| Crystal | Symmetry | Case | Theory | Remark | Result |
|---|---|---|---|---|---|
| α-sodium borohydride | No. 216 | - | DSH | - | calculated smallest direct gap 10.22 eV |
| MgCo5 | P-62m | - | HSE06 | doubtful: the run may have ended in a false, metastable or unconverged electronic or spin state | lowest optical phonon at the zone centre (negative if imaginary) -667.7 cm⁻¹ |
| Mg-Zr-Ti compound MgZr2Ti | No. 123 | - | r2SCAN | - | phonon-limited resistivity at 300 K 47.5 μΩ cm |
| In3Ga5P2As6 | No. 160 | at a pressure of 3 GPa | HSE06 | - | calculated band gap 0.87 eV |